Simulation summary

formula & space group & theory & remark & result \\
\hline
RhCs$_4$O$_4$ & I4/m, tetragonal & DFT (r2SCAN) & the crystal is unstable & energy to give off O2 4.74 eV per molecule \\
BaC$_2$N$_2$ & R$\bar{3}$m, rhombohedral & DFT (r2SCAN) & - & volume 21 Å³ per atom \\